Simulation summary

Crystal  Space group  Case  Method  Remark  Result
MnSnSb2O8(010) surface  Cmmm  film 6.8 angstroms in thickness  PBEsol  not the ground state  surface energy 0.53 J/m²
InGeO3  P-31m  -  PBEsol  -  theoretical widest gap near the Fermi level 1.326 eV; theoretical gap between filled and empty levels 1.326 eV
La2AgSi3  P-6m2  neutral lanthanum vacancy (V_{La}), supercell size: 24 atoms  HSE06  -  density of states within about 0.4 eV of the Fermi level 0.443 states/eV per atom
KSnFBr2  P21/m  -  rVV10  -  lowest optical phonon at the zone centre (negative if imaginary) 37.01 cm⁻¹
MgZn3S2Te2  Pm  neutral zinc vacancy (V_{Zn}) (site 2 of 3), 32-atom cell, chemical potentials of the pure elements  PBEsol  -  formation energy 2.35 eV
PbSe3  Pnma  neutral lead vacancy (V_{Pb}), 32-atom supercell, Pb-rich conditions  r2SCAN  -  formation energy 1.88 eV
Si5C  P-4m2  neutral silicon vacancy (V_{Si}) (site 2 of 6), 48-atom supercell, C-rich conditions  PET-OMat-S (machine-learned potential)  -  formation energy 2.39 eV
In6Ga12As3Bi2Sb13  P3  dopants far apart  sX-LDA  -  theoretical gap between filled and empty levels 0.000 eV
RuRh7Pt4  P-3m1  -  WC  -  density of states within about 0.4 eV of the Fermi level 1.438 states/eV per atom
SnGe4Si  P1  -  r2SCAN  -  lattice constant a 4.087 Å; lattice constant b 7.095 Å; lattice constant c 10.80 Å
Cs4PtO4  C2/m  -  r2SCAN  -  volume 24.3 Å³ per atom
Cu6MnO8  I4/mmm  lithium dopant on a copper site (Li_{Cu}), 1/12 substitution  PBEsol  -  density of states within about 0.4 eV of the Fermi level 0.395 states/eV per atom; spin polarisation near the Fermi level 7.87 %; net spin moment of the cell 4.794 μB
La2RuPt3As4  P-4m2  neutral platinum vacancy (V_{Pt}) (5-fold site), supercell size: 30 atoms  HSE06  -  density of states within about 0.4 eV of the Fermi level 0.389 states/eV per atom
Pt2GeSi  Pmc21  (010) surface, 12.0 Å film  HSE06  -  density of states within about 0.2 eV of the Fermi level 0.335 states/eV per atom
monoclinic GdNbO4  -  -  r2SCAN  doubtful  mean electron effective mass 1.25 electron masses
BaAg2SnS3Se  P1  -  r2SCAN  -  mean electron effective mass 0.30 electron masses
Ti3Sn  Pm-3m  cerium dopant on a titanium site (Ce_{Ti}), 1/24 substitution  r²SCAN+SOC  -  density of states within about 0.4 eV of the Fermi level 1.281 states/eV per atom
VMo2CrN4  P3m1  neutral vanadium vacancy (Vac_{V}), 32-atom cell, chemical potentials of the pure elements  MACE-MPA-0 (machine-learned potential)  -  formation energy 2.48 eV
orthorhombic CuGeO3  Pmma  S substituting for O (3-fold site), 1 in 18  r²SCAN+D3(BJ)  not the ground state  net spin moment of the cell 6 μB; largest spin moment on one atom 0.719 μB
CaAuBi  Cmc21  lead dopant on a gold site (Pb_{Au}), 1/8 substitution  PBEsol  -  density of states within about 0.4 eV of the Fermi level 0.333 states/eV per atom
BiSbSe4  P-1  -  r²SCAN+D3(BJ)  -  density 6.213 g/cm³; mean distance to the nearest neighbour 2.550 Å; lattice constant a 5.989 Å; lattice constant b 8.142 Å; lattice constant c 8.425 Å; mean distance from Sb to its 5 nearest neighbours 2.827 Å
Zn2Ga2N2SO  Pm  -  vdW-DF-cx  doubtful: the gap is so narrow that the bands may be inverted  hole mass (harmonic mean over directions) 0.260 m_e
Zr2V2MoIr  Cmcm  -  r2SCAN  -  mean distance from Mo to its 6 nearest neighbours 2.620 Å
Zr2NbPt9  P4/mmm  neutral platinum vacancy (V_{Pt}) (site 3 of 4), supercell size: 24 atoms  r²SCAN+rVV10  doubtful: the average over energy may be far from the value at the Fermi level itself, and can even change the other way  density of states within about 0.4 eV of the Fermi level 0.538 states/eV per atom
Zr6Fe7  R-3m  (10-11) surface, 12.7 Å film  PBEsol  -  mean distance to the nearest neighbour 2.559 Å; distance between the film's outermost nuclei 11.98 Å; shortest distance between two atoms 2.302 Å
Na3CrCl6  P-31c  bromine dopant on a chlorine site (Br_{Cl}), 1/24 substitution  PBEsol  -  net spin moment of the cell 12 μB; largest spin moment on one atom 2.752 μB
La2WO6  P21/c  -  HISS  -  theoretical widest gap near the Fermi level 5.568 eV; theoretical gap between filled and empty levels 5.568 eV; shear modulus (Hill average) 34.84 GPa; Young's modulus (Hill average) 87.54 GPa; Poisson's ratio (Hill average) 0.256
Au7Ag5(010) surface  C2/m  film 13.0 angstroms in thickness  LDA  -  work function 4.86 eV
RuCoNiAl  -  (100)-oriented film, ~7 Å thick, outermost Al replaced by Pt  HSE12s  doubtful  work function 4.48 eV
VMnNi14  P4/mmm  neutral vanadium on the nickel site (site 5 of 5), 32-atom cell, chemical potentials of the pure elements  r2SCAN  doubtful  formation energy -0.20 eV
CaMnAsH(100) surface  P4/nmm  film 5.7 angstroms in thickness  PBEsol  -  distance between the film's outermost nuclei 4.102 Å; shortest distance between two atoms 2.165 Å
Sc6Ga2O  Fm-3m  -  r2SCAN  -  bulk modulus 86 GPa